r2SCAN meta-GGA gives Si$_3$Ge (P-4m2) at a substitutional Pb doping level of 1.5×10²¹/cm³ (4.17% of Si positions) (ordered alloy, periodic neutral dopants, site beside 2 Si and 2 Ge, undoped r2SCAN lattice, site symmetry mm2) (remark: not checked against measurements; another form is close in energy, and other methods may prefer it) a c-axis lattice strain upon cell relaxation of 0.767 %, a strain ⊥ c expected on cell optimisation of 0.765 %, a doping-induced linear strain coefficient β (ε = βN) of 5.08 Å3 and a calculated energy gap change attributable purely to doping-induced lattice strain of 0.051 eV.